First-principles data

[AM05] tetragonal Ba2ScAgO4 (P4/mmm, No. 123): computed E_gap = 2.1 eV